Calculated properties

Q: What does r2SCAN ΔSCF on r2SCAN+rVV10 geometries give for a C atom (in C6H18SbSi2Zn; bonded to 3 H and Si; one of 6 alike) of the adsorbed product of the step O-ZnCl* + Sb(SiMe3)3 → O-Zn(Sb(SiMe3)2)* + SiMe3Cl (earlier: ZnCl2 binds at O-H and loses Cl as HCl) on (101) face of alpha-cristobalite SiO2 carrying 4.9 hydroxyls per square nanometre as single silanols (surface concentration Γ = 0.61 nm⁻²) (remark: not checked against measurements; the product may have lower forms; less sure, as electrons probably drifted into a level that the hole pulls down)?
A: The core-level C 1s binding-energy shift (relative to C bonded to 3 H and Si in gaseous Sb(SiMe3)3) is 0.09 eV and the final-state (screening) part of the C 1s shift (relative to C bonded to 3 H and Si in gaseous Sb(SiMe3)3) is -0.44 eV.